DFT results

[HSE06 hybrid DFT] trigonal MgPbSeTe (#156): calculated band gap = 1.48 eV
[PBE0] monoclinic Ga7P6As (#8): calculated band gap = 2.88 eV
[r2SCAN meta-GGA] CoPSe3 (R-3), at 4 GPa: calculated band gap = 0.00 eV
[DFT-LDA] rhombohedral ordered Sn0.8Ge0.2Se0.2Te0.8 (#160): calculated band gap = 0.33 eV